Calculated properties

| Formula | Symmetry | System | Method | Remark | Result |
|---|---|---|---|---|---|
| CaMgGe | Pnma | (100) surface, 7.4 Å film | HSE03+SOC | doubtful: the gap is so narrow that the bands may be crossed or inverted | computed smallest direct gap 0.114 eV |
| Au₈Zn₂Sn(001) | C2/m | 12.8 Å film | optB88-vdW | - | work function 5.09 eV |
| SrCu₃ | R3̄m | Au_Cu (site 1 of 2), 1 in 24 | DFT-r2SCAN | - | unit cell dimension a 4.206 Å; cell parameter along the c axis 15.68 Å; average distance from the dopant site to its 6 nearest neighbors 2.539 Å; volume change per atom 1.113 % |
| Pt₂ZnGe₂ | - | (112̄0)-oriented slab, about 9 Å thick (on the ordered crystal's own axes), with Pd for the outermost Pt | DFT-r2SCAN | - | electronic DOS in a window of about ±0.2 eV centered on the Fermi energy 0.309 states/eV per atom |